DFT results

formula; symmetry; functional; remark; ΔE_mix vs. P63/mmc Ru₃Ge and P63/mmc Ru₃Ga [meV/atom]
hexagonal ruthenium gallium germanide Ru₆GaGe; P6̄m2, #187; LAK; doubtful: the cell and its end members may not have kept one structure; -0.837